Simulation summary

trigonal C1 N1 Ta2 V2 (space group P3m1) (on the lattice of Ta2Nb2CN) was studied in PBEsol+DMFT, where its long-time d-shell moment in the paramagnet (maximum over sites) equals 0.367 μ_B, its maximum equal-time d-shell moment equals 1.951 μ_B and its quasiparticle mass renormalization equals 1.326.